{"compound": "a-In–Ga–Zn–O with cation ratio In:Ga:Zn = 1:2:1", "system": "O atom (bonded to 1 Ga and 2 Zn; 3.32 Å from the defect) at an O vacancy holding two H (charge 0; as two H on metals; the missing O was bonded to 2 Ga and 1 Zn; nearest metals Zn at 1.7 Å, Ga at 1.9 Å, Ga at 2.1 Å, Ga at 3.1 Å and Zn at 3.3 Å)", "method": "LAK on r2SCAN geometries", "remark": "such values missed their lab check; a learned potential made the glass", "¹⁷O NMR quadrupolar coupling parameter C_Q [MHz]": 4.61}
{"compound": "wurtzite AlN", "space_group": "P63mc", "system": "Ca on Al's site next to Zr on Al's site, charge +1, spin 1/2, about C1 symmetry, nucleus: Ca with 5 N at 2.16 to 2.76 Å, part of the defect, 2.19 Å from the atom with the most spin", "method": "HSE06 hybrid DFT", "remark": "the isotropic part lacks core polarization", "⁴³Ca Fermi-contact hyperfine constant [MHz]": -18.2, "anisotropic ⁴³Ca hyperfine constant b (A∥ = a + 2b) [MHz]": -8.92}
{"compound": "gaseous LaH2(OH)", "system": "name: dihydrido(hydroxo)lanthanum", "method": "G0W0@ωB97X-D3(BJ)//ωB97X-D3(BJ)", "remark": "not checked against measurements", "ionisation energy of occupied level 7, counted from the highest, degenerate levels grouped [eV]": 30.0}
{"compound": "amorphous Ta2O5 with 4.7 OH per nm²", "system": "N atom (in C4H13N2OTi; bonded to 2 C and Ti, and to Ta of the surface) of the adsorbed product of the step O-Ti(NMe2)3* + H2O → O-Ti(NMe2)2(OH)* + HNMe2 (earlier: Ti(NMe2)4 binds at O-H and loses NMe2 as HNMe2), coverage 0.79 per nm²", "method": "r2SCAN ΔSCF on r2SCAN+rVV10 geometries", "remark": "its lab check passed, but had no case like this; one small patch, and a learned potential made the glass; the surface is metastable, as it has a lower form; the product may have lower forms", "N 1s core-level binding energy (CLBE, from the surface's pre-adsorption vacuum level, aligned to one measured peak) [eV]": 402.58}
{"compound": "C54 TiSi2 (113) twin boundary with Mo substituting for Si", "system": "solute coverage 2.79 nm⁻², axes a < b < c", "method": "LAK + Landauer transport", "remark": "the same calculation in r2SCAN missed its lab check on pure metals' clean boundaries; may not be converged", "excess specific resistance relative to the clean boundary [fΩ m²]": 0.1, "area-normalized resistance [fΩ m²]": 1.76, "mean electron reflectivity [%]": 51.5, "Landauer conductance per unit area [×10¹⁵ S/m²]": 0.2929}
{"compound": "the reaction cyclo[C(CH3)(SiH2)CHCHCHCH]* → (MeCp)* + SiH2* on Si-terminated HfSi(210) (axes b < c < a)", "method": "RPBE//rev-vdW-DF2", "remark": "not checked against measurements", "reaction energy for separately adsorbed reactants and products [eV]": -1.07}
{"compound": "bare Ru(0001)", "system": "band of the symmetric Ru-Si stretch of Si bonded to three Ru (one mode per cell) at the reacting site after the step SiH2* → SiH* + H* (earlier: SiH4 dissociates at its bond to H, then the fragment gives H to the face), 1.0 nm² cell", "method": "r2SCAN+rVV10", "remark": "one H had left the Si atom beforehand, which the equation doesn't show; the product may have lower forms", "mean length of the bonds involved in the stretch [Å]": 2.341, "Cartesian IFC between the bonded atoms in the bond direction [eV/Å²]": 6.7}
{"compound": "excess boron atom in a-Ti35Si22N43", "system": "single cell, highest saddle of the easiest percolating path, neighbours N 1.44, Ti 2.14, Ti 2.23, Ti 2.30 Å, no ZPE", "method": "PBEsol on rescaled r2SCAN geometries", "remark": "not checked against measurements; an unconverged hop may be higher; for H in metallic glasses such barriers are mostly above the measured ones; a learned potential made the glass", "activation energy of permeation per atom, relative to α-rhombohedral B [eV]": 1.23, "E_a for diffusion [eV]": 1.41}
{"compound": "bilayer AlTe (GaSe type), antiparallel, AbbA BaaB", "system": "stacking listed bottom to top, anions in uppercase", "method": "rev-vdW-DF2", "remark": "not checked against measurements", "valence band maximum with respect to the top-surface vacuum level [eV]": -5.234, "CBM energy referenced to the top-surface vacuum level [eV]": -3.832}
{"compound": "intermediate in the aqueous cleavage of the Si-O bond of Si(OH)2-O in the ring Si(OH)2O(SiH2O)4 (a cluster model of SiO2) by F⁻ with NH4⁺", "system": "3 further explicit waters, etchant at 1 mol/L, its parts already together, associative path; at this point: adduct", "method": "B3LYP-D4/C-PCM", "distance between the central Si and the leaving O [Å]": 1.764, "Si–F bond distance (new bond) [Å]": 1.734, "angle of the new bond relative to the bond to the leaving group [deg]": 178}
{"compound": "the aqueous cleavage of the Si-O bond of SiF3-OZr(OH)3 (a cluster model of a silicate of Zr) by H3PO4", "system": "3 further explicit waters, etchant at 1 mol/L, associative path", "method": "PBE0-D3(BJ)/SMD//B3LYP-D4", "remark": "this method missed its lab check; no saddle was found, so a constrained structure stands in for it; includes the metal's uptake of water; the metal may hold too few waters; forms with a further bridge, which can be much lower, were left out", "ΔG(separated reactants → Si-O cleavage TS3) at 25 °C [kJ/mol]": 14.4}
{"compound": "HCl-mediated In–N bond scission in the InN model cluster In(NH2)2(NH3)-NHIn(NH2)2(NH3) in water", "system": "pathway with the new ligand coordinating to the metal first, 3 additional explicit waters, preformed etchant complex at 1 mol/L", "method": "ωB97M-V/C-PCM//B3LYP-D4", "remark": "this method missed its lab check; the metal has fewer neighbors than in many solids, so may react far more easily than its film; the metal may hold too few waters; ωB97M-V's barriers on metals are below measured ones; forms with a further bridge, which can be much lower, were left out", "maximum Gibbs energy rise from the reactants or any minimum to a later transition state at 25 °C [kJ/mol]": 70.2, "log10 of the Eyring rate constant per bond (s⁻¹) at 25 °C and 1 M preassociated etchant": 0.5}
{"compound": "the reaction Mo(PF3)6* → Mo(PF3)5* + PF3* on Si-terminated tetragonal MoSi2(112) precovered with 1.8 PF3 per nm²", "system": "1.65 nm² cell", "method": "r2SCAN+rVV10//rev-vdW-DF2", "remark": "the same calculation in rev-vdW-DF2 missed its lab check on clean surfaces' barriers; counts from the reactant's rearranged layer", "saddle-point energy with respect to the gaseous reactant [eV]": 0.49, "transition-state energy relative to that on the clean surface, both referenced to the gas phase [eV]": -0.34}
{"compound": "wurtzite GaN alloyed with Be and Hf at 25% and 25% of the cation sites, respectively", "system": "0 GPa, one Ga24Be12Hf12N48 quasirandom supercell, spatially uniform +P to −P switching through P6_3/mmc", "method": "HSE06 on r2SCAN+rVV10 geometries", "calculated E_g (at the transition state) [eV]": 2.19}
{"compound": "HfZrO4", "space_group": "Pc", "system": "Al on Zr's site next to interstitial H, net spin 1 μB at charge +1 and 0 μB at charge 0", "method": "HSE06 hybrid DFT", "remark": "the same atoms are lower as another defect; the host also self-traps holes; such energies were too low in their lab check", "vertical optical transition energy for hole ionization at q = +1 [eV]": 2.32}
{"compound": "tetragonal SrTiO3", "space_group": "I4/mcm", "system": "Ag on the Ti site (Ag_Ti), charge 0, spin 1/2, about C1 symmetry, nucleus: Ti with 6 O at 1.87 to 2.05 Å, 3.96 Å from the atom with the most spin, mean of 2 alike", "method": "PBEsol on HSE06 geometries", "remark": "not checked against measurements; this charge is never the stable one; some of the distortion may be the host's own", "nuclear quadrupole coupling constant C_Q of ⁴⁷Ti [MHz]": -20.0}
{"compound": "amorphous SiO2 with 4.1 Si-CH3 per nm²", "system": "one impact of a neutral 25 eV Kr atom, incident along the normal, aimed at a point 0.1 Å from the highest Si atom, on a line that passes 1.28 Å from H 1.7 Å above the top and 1.40 Å from C 0.8 Å above the top, slab at 0 K", "method": "r2SCAN molecular dynamics", "remark": "one trajectory, not a mean; a learned potential made the glass", "max. Kr depth relative to the highest host atom (positive below, negative above) [Å]": -0.76, "smallest projectile–C internuclear distance during the collision [Å]": 2.32, "smallest projectile–H internuclear distance during the collision [Å]": 2.00, "smallest projectile–O internuclear distance during the collision [Å]": 2.01, "smallest projectile–Si internuclear distance during the collision [Å]": 1.80}
{"compound": "reaction Al(CH3CH(CH2)CH3)(Cp)* → Al(Cp)* + CH3CH(CH2)CH3* on Al/Cu-terminated θ-CuAl2(101)", "method": "RPBE//rev-vdW-DF2", "remark": "this method puts whole depositions too far uphill", "reaction energy for separately adsorbed reactants and products [eV]": -0.56}
{"compound": "β-Ga2O3", "space_group": "C2/m", "system": "Ti–N complex (Ti_Ga–N_O), 0 charge state, on the oxygen site coordinated by 3 Ga at 1.84 to 1.94 Å and the gallium site coordinated by 6 O at 1.94 to 2.07 Å", "method": "r2SCAN meta-GGA", "remark": "such values missed their lab check, which had only other elements", "initial-state contribution to the Ga 2p XPS binding-energy shift from the pristine crystal, averaged over 2 atoms 2.5 Å from the defect centre [eV]": -0.19, "Ga 2p binding energy shift relative to defect-free bulk in the initial-state approximation (single atom 3.2 Å from the defect centre) [eV]": 0.13, "initial-state contribution to the Ga 2p XPS binding-energy shift from the pristine crystal, averaged over 2 atoms 3.3 Å from the defect centre [eV]": 0.15}
{"compound": "amorphous In-Ga-O with In:Ga = 3:1", "system": "In atom (neighbours O at 2.10, 2.10, 2.22, 2.34 and 2.43 Å; H at 1.82 Å; nearest metal In at 3.23 Å; 1.82 Å from the defect) at interstitial H (charge -1; as H on metal; nearest metals In at 1.8 Å, In at 1.9 Å, Ga at 2.8 Å, In at 3.1 Å and In at 3.4 Å)", "method": "LAK ΔSCF on r2SCAN geometries", "remark": "not checked against measurements; a learned potential made the glass; usually not the lowest form at this charge; without the cell's charged background, about 0.2 eV higher per unit of positive charge", "In 3d BE shift vs. mean In BE of the defect-free film [eV]": -0.10}
{"compound": "elementary step WO(C2H5)Cl3* + H* → WOCl3* + C2H6* on W(110)", "method": "RPBE//rev-vdW-DF2", "remark": "this method puts whole depositions too far uphill", "reaction energy for separately adsorbed reactants and products [eV]": -0.91}
{"compound": "vacancy-compensated Ca-doped Pca2₁ Hf0.75Zr0.25O2, Ca on 6.25% of cation sites and vacancies on 3.12% of O sites", "system": "stress-free cell, one SQS of composition Hf23Zr7Ca2O62, uniform +P to -P reversal, polar ↔ spacer layers", "method": "r2SCAN+rVV10", "cell volume per cation at the saddle point [Å^3]": 33.69, "calculated E_g (at the transition state) [eV]": 4.13}
{"compound": "rutile MgF2", "system": "Fe interstitial (Fe_i), growth conditions chosen to minimise the dopant's formation energy, Fe chemical potential 0 eV referenced to the element", "method": "r2SCAN with HSE06 band edges", "remark": "a lower state may be missing; not checked against measurements", "defect formation energy at the valence band maximum (q = +1) [eV]": -0.62, "defect formation energy at the valence band maximum (q = 0) [eV]": 7.52, "defect formation energy at the valence band maximum (q = -2) [eV]": 25.44}
{"compound": "InP", "space_group": "F-43m", "system": "ordered Sn-for-In substitution (1 per 8 In sites), neutral In7SnP8 supercell, space group F-43m, uniaxial tension along [111], all other stress components relaxed", "method": "HSE06 on r2SCAN geometries", "remark": "on a coarse k-mesh that may miss the band edges", "HOMO–LUMO gap at the maximum r2SCAN stress (zero if the dopant introduces carriers) [eV]": 0.00}